Computed values

## La2YAu2 (space group P4/mbm, #127)
DFT-r2SCAN results
interband ε2 (0.5 eV): 92
interband ε2 (0.75 eV): 52
interband ε2 (1 eV): 47
interband ε2 (1.25 eV): 40
interband ε2 (1.5 eV): 21
interband ε2 (2 eV): 10

## CaYPt2In4 (space group Amm2, #38)
DFT-r2SCAN results
states at the Fermi level: 0.43 per eV per atom